- La3Pd2Sn4 (C2/m), (010) surface, 7.0 Å film: SOGGA (remark: doubtful: it includes the strain energy of another functional's geometry) surface formation energy 1.17 J/m^2
- KRhSe<sub>2</sub>(10-10) surface (P-3m1, no. 164), d<sub>slab</sub> = 6.6 Å: PET-MAD-S 1.6 (machine-learned potential) surface formation energy 0.54 J/m^2
- C<sub>2</sub>NTi<sub>3</sub>(010) surface (Immm, no. 71), d<sub>slab</sub> = 10.6 Å: SevenNet-0 (machine-learned potential) surface formation energy 1.78 J/m^2
- SrMgGaGe2 (I-4m2), (100) surface, 6.5 Å film: HSE12s (remark: doubtful: it includes the strain energy of another functional's geometry) surface formation energy 0.79 J/m^2
- In<sub>3</sub>La<sub>2</sub>Rh<sub>2</sub>(100) surface (C2/m, no. 12), d<sub>slab</sub> = 4.7 Å: r²SCAN+SOC (remark: doubtful: it includes the strain energy of another functional's geometry) surface formation energy 0.80 J/m^2
- BaNiSi (P4/nmm), (100) surface, 4.0 Å film: r2SCAN surface formation energy 0.83 J/m^2
- IrPtSc<sub>2</sub>(110) surface (P4/mmm, no. 123), d<sub>slab</sub> = 4.5 Å: r²SCAN+SOC (remark: doubtful: it includes the strain energy of another functional's geometry) surface formation energy 1.55 J/m^2
- AuCoS<sub>2</sub>(010) surface (P2/c, no. 13), d<sub>slab</sub> = 13.2 Å: PBEsol surface formation energy 0.70 J/m^2
- FePt<sub>2</sub>Ti(100) surface (I4/mmm, no. 139), d<sub>slab</sub> = 5.8 Å: PET-OMat-S (machine-learned potential) surface formation energy 2.19 J/m^2
- As<sub>3</sub>Ba(010) surface (P2<sub>1</sub>/c, no. 14), d<sub>slab</sub> = 7.8 Å: MACE-MPA-0 (machine-learned potential) surface formation energy 0.36 J/m^2
- In2Ga3PSb4 (R3m), (11-20) surface, 6.5 Å film: r²SCAN+rVV10+SOC (remark: doubtful: it includes the strain energy of another functional's geometry) surface formation energy 0.57 J/m^2
- pyrite-type N<sub>2</sub>Pd(001) surface, d<sub>slab</sub> = 9.7 Å: HSE06 (remark: doubtful: it includes the strain energy of another functional's geometry) surface formation energy -2.19 J/m^2
- AgCuF<sub>3</sub>(001) surface (Pnma, no. 62), d<sub>slab</sub> = 5.5 Å: r2SCAN (remark: doubtful) surface formation energy 0.34 J/m^2
- PtTa<sub>2</sub>(101) surface (I4/mcm, no. 140), d<sub>slab</sub> = 12.0 Å: LDA (remark: doubtful: it includes the strain energy of another functional's geometry) surface formation energy 3.07 J/m^2
- Ga<sub>6</sub>La<sub>2</sub>Ni(110) surface (Fm-3m, no. 225), d<sub>slab</sub> = 9.4 Å: LDA (remark: doubtful: it includes the strain energy of another functional's geometry) surface formation energy 1.25 J/m^2
- TiCoNi4Al4 (Cm), (010) surface, 4.1 Å film: vdW-DF2 (remark: doubtful: it includes the strain energy of another functional's geometry) surface formation energy 1.36 J/m^2